First-principles data

Task: estimate the optPBE-vdW result for the (1 0 0) face of orthorhombic Zr-Ru-Al compound ZrRuAl (Cmcm, No. 63) (d_slab = 8.2 Å).
Answer: work function 4.47 eV

Task: estimate the DFT (LDA) result for Ga_Si (site 2 of 2) in orthorhombic MoSi3C4 (Pmm2, No. 25) (Ga doping level: 8.33%).
Answer: density of states within about 0.4 eV of the Fermi level 0.335 states/eV per atom

Task: estimate the DFT-PBEsol result for the (1 0 0) face of orthorhombic Mg-Ir-Al compound Mg2Ir2Al (Immm, No. 71) (d_slab = 3.9 Å).
Answer: surface energy 1.90 J/m2

Q: What does PET-OMAD-S+D3(BJ) (machine-learned potential) give for a sheet of Te2O3F2 (P-1) (2 layers)?
A: The cleavage energy is 0.75 J/m2.

Task: estimate the DFT (LDA) result for Cl_S in monoclinic Sc4As2SeS (P2/m, No. 10) (site fraction 1/4).
Answer: density of states within about 0.4 eV of the Fermi level 0.449 states/eV per atom

Q: What does r2SCAN+D3(BJ) give for the (0 1 0) face of monoclinic AgOF (C2/m, No. 12) (d_slab = 4.8 Å)?
A: The calculated band gap is 0.20 eV.

Task: estimate the r2SCAN+rVV10 result for neutral Li_i in tetragonal AgAlSiTe4 (I-4, No. 82) (supercell size: 35 atoms, reference: pure elements) (remark: doubtful: it includes the strain energy of another functional's geometry).
Answer: defect formation energy -0.11 eV

Task: estimate the AM05 result for the (010) surface of ScIn2GaN4 (C2/m) (4.8 Å film) (remark: doubtful: it includes the strain energy of another functional's geometry).
Answer: surface energy 2.11 J/m2

Q: What does DFT (LDA) give for a sheet of Bi2Te3 (R3m) (3 layers)?
A: The mean electron mass is 0.07 m_e.

Q: What does PET-OMat-S (machine-learned potential) give for tetragonal Rh-Co-Ga compound Rh4CoGa5 (P4/mmm, No. 123)?
A: The volume is 13.6 Å³/atom.

Task: estimate the AM05 result for monoclinic barium lanthanum copper sulfide BaLaCuS3 (P2_1/m, No. 11) (remark: doubtful: it includes the strain energy of another functional's geometry).
Answer: energy of formation -1.74 eV/atom

Task: estimate the DFT (LDA) result for the (1 0 1) face of tetragonal V-Mo-Rh compound V3Mo2Rh (P4/mmm, No. 123) (d_slab = 8.6 Å) (remark: doubtful: it includes the strain energy of another functional's geometry).
Answer: surface energy 3.32 J/m2

Task: estimate the DFT-r2SCAN result for O_P in tetragonal In3NP2 (I-4m2, No. 119) (site fraction 1/10).
Answer: substitution energy -1.65 eV

Q: What does DFT-PBEsol give for the (10-10) face of trigonal Zn-Al compound Zn2Al7 (P-31m, No. 162) (d_slab = 16.9 Å)?
A: The surface energy is 1.04 J/m2.

Q: What does WC give for a neutral O interstitial in Au3Ag7Sn (P3m1) (33-atom cell)?
A: The density of states within about 0.4 eV of the Fermi level is 0.282 states/eV per atom.

Q: What does DFT-HSE06 give for neutral Br_i in rhombohedral cesium tin mercury bromide Cs2SnHgBr6 (R-3, No. 148) (30-atom simulation cell) (remark: doubtful)?
A: The calculated widest gap near the Fermi level is 0.606 eV.

Q: What does PET-OMat-S (machine-learned potential) give for the (1 0 0) face of monoclinic Mn-Fe-Ni compound MnFe5Ni6 (C2/m, No. 12) (d_slab = 6.1 Å)?
A: The surface energy is 2.15 J/m2.

Q: What does DFT-PBEsol give for Pb substituting for Nb in NbRu2Al (Fm-3m) (1 in 8)?
A: The substitution energy is 2.72 eV.

Q: What does PET-MAD-S 1.6 (machine-learned potential) give for CdZn4S4Se (I-4m2)?
A: The volume is 21.3 Å³/atom.

Task: estimate the rVV10 result for rhombohedral hafnium platinum sulfide HfPt2S6 (R-3, No. 148).
Answer: elastic constant C33 34.12 GPa, elastic constant C44 12.29 GPa and Poisson's ratio (Hill average) 0.281

Task: estimate the r2SCAN+D3(BJ) result for neutral H_i in orthorhombic hafnium tin oxide HfSnO4 (Cmmm, No. 65) (supercell size: 48 atoms, reference: pure elements).
Answer: defect formation energy 1.62 eV

Task: estimate the r2SCAN+D3(BJ)-ATM result for the (0 1 0) face of monoclinic potassium arsenide KAs2 (C2/m, No. 12) (d_slab = 10.9 Å) (remark: doubtful: it includes the strain energy of another functional's geometry).
Answer: surface energy 0.50 J/m2

Task: estimate the DFT-PBEsol result for a (11-20) thin film of potassium copper chloride KCuCl2 (ca. 10 Å thick, in the ordered crystal's own setting, outermost K sites occupied by Na).
Answer: mean distance to the nearest neighbour 2.285 Å, height between the outermost atoms 6.735 Å and distance from a replaced site to the nearest atom of the rest of the film 2.713 Å

Q: What does r2SCAN+rVV10 give for Cr2CuAgSbS6 (C2)?
A: The volume is 21.7 Å³/atom.

Q: What does DFT-PBEsol give for ScNbCo2Sb2 (Pmn21)?
A: The shear modulus (Hill average) is 83.79 GPa, the Young's modulus (Hill average) is 211.1 GPa, the Poisson's ratio (Hill average) is 0.260, the longitudinal speed of sound in a polycrystal is 5.712 km/s and the transverse speed of sound in a polycrystal is 3.253 km/s.

Q: What does DFT-r2SCAN give for monoclinic hafnium zirconium tantalum selenide HfZrTa2Se8 (Cm, No. 8)?
A: The density of states within about 0.4 eV of the Fermi level is 0.385 states/eV per atom.

Task: estimate the DFT-r2SCAN result for tetragonal Ni8BC3 (P422, No. 89) (remark: doubtful: the cell and its end members may not have kept one structure).
Answer: energy of mixing from Ni2B and Ni2C in the I4/mcm structure 10.44 meV/atom

Task: estimate the PET-MAD-S 1.6 (machine-learned potential) result for rhombohedral lanthanum aluminum sulfide LaAl3S6 (R3, No. 146).
Answer: elastic Debye temperature 377.5 K

Q: What does HISS give for the (1 0 0) face of tetragonal BaAg2BSe4 (I-42m, No. 121) (d_slab = 6.8 Å)?
A: The work function is 5.66 eV.

Task: estimate the optPBE-vdW result for the (11-20) surface of Na6AsBi (P-6m2) (10.5 Å film) (remark: doubtful: it includes the strain energy of another functional's geometry).
Answer: surface energy 0.39 J/m2

Task: estimate the r2SCAN+SOC result for a neutral Cu-on-Pt antisite in Pt2Cu5Ge (Pbam) (32-atom cell).
Answer: density of states within about 0.4 eV of the Fermi level 0.325 states/eV per atom

Q: What does DFT-r2SCAN give for the (1 1 0) face of orthorhombic Ta-Pd compound Ta2Pd (Fmmm, No. 69) (d_slab = 13.8 Å)?
A: The calculated band gap is 0.00 eV.